| formula | symmetry | case | method | remark | result |
|---|---|---|---|---|---|
| carborundum | P6_3mc | O_C at the Si-core 90° Shockley partial in the basal plane, 4H polytype, Burgers vector 1/3⟨1-100⟩, line along ⟨11-20⟩, glide plane (0001), core structure: glide set, with the single-period reconstruction, one defect per 12.3 Å of line | HSE06 on r2SCAN geometries | the same calculation in r2SCAN missed its lab check in Si; the clean core has a lower form, which was corrected for | binding energy to the dislocation (positive if they attract, Fermi level 0.76 eV above the valence band) 0.68 eV; binding energy to the dislocation (positive if they attract, Fermi level 2.61 eV above the valence band) 2.20 eV |
| gallium monoarsenide | F-43m | Sn on Ga's site at the As core of the perfect 60° dislocation, Burgers vector 1/2⟨110⟩, line along ⟨110⟩, glide plane (111), core structure: glide set, with a 5/7 ring and a single period, one defect per 16.0 Å of line | HSE06 on r2SCAN geometries | the same calculation in r2SCAN missed its lab check in Si; includes the potential of a charged line, which depends on the cell | binding energy to the dislocation (positive if they attract, Fermi level 0.17 eV above the valence band) 0.25 eV; binding energy to the dislocation (positive if they attract, Fermi level 1.08 eV above the valence band) 0.30 eV |
| elemental silicon | Fd-3m | interstitial Ni in the core of the full 60° dislocation, Burgers vector 1/2⟨110⟩, line along ⟨110⟩, glide plane (111), core structure: glide set, with a 5/7 ring and its core atoms paired along the line, one defect per 15.4 Å of line | r2SCAN | this method missed its lab check; the clean dislocation would itself be charged | binding energy to the dislocation (positive if they attract, charge 0) 0.48 eV |